NiNbP2 (space group Pnma, orthorhombic), r2SCAN cell and atomic positions, with c > a > b; LAK; G/A (ballistic) across (111) 0.294 ×10¹⁵ S/m²
alpha-quartz SiO2 (space group P3221), Au on Si's site, charge 0, spin 1/2, about C1 symmetry, nucleus: Si with 4 O at 1.60 to 1.65 Å, 4.81 Å from the atom with the most spin; r²SCAN on HSE06 geometries; site spin magnetisation (Voronoi-cell integration) -0.002 electrons
isolated slab with 8 metal-atom layers built from bulk P21/c HfO2 in the (110) orientation, H2O adsorbed on both faces, 4 per 38 Å² on each; r²SCAN+rVV10 (remark: this method missed its lab check); E_surf (mean of both faces, relative to the crystal and free H2O at 0 K) -0.66 J/m^2; [E(slab + n H2O) − E(bare slab) − n E(H2O)]/n -1.511 eV
zero-bias junction of w-GaN(0001) with N-terminated NbN(111) on both sides, film: 8 cation layers, single domain, electrodes: cubic (B1) NbN strained to film, interfaces: abrupt; PBEsol in Quantum ESPRESSO on r²SCAN+rVV10 geometries (remark: the same calculation in HSE06 missed its lab check; in GaN, electron barriers came out too high and hole barriers too low); φBn at the interface where P points from the electrode into the film 1.24 eV; electron injection barrier at the electrode to which the polarization points 0.88 eV; hole barrier height for polarization directed away from the interface 0.70 eV; p-type SBH (polarization into the interface) 1.06 eV